Simulation summary

## hydrogen-terminated silicon (110) with one hydrogen atom on every surface atom, band of the Si-H stretch of SiH bonded to three Si (5 modes per cell) at the reacting site before the step Si-H* + MoO2Cl2 → Si-MoO2Cl* + HCl, A_cell = 1.3 nm²
rev-vdW-DF2 results
intensity-weighted band centre (harmonic): 2069 cm-1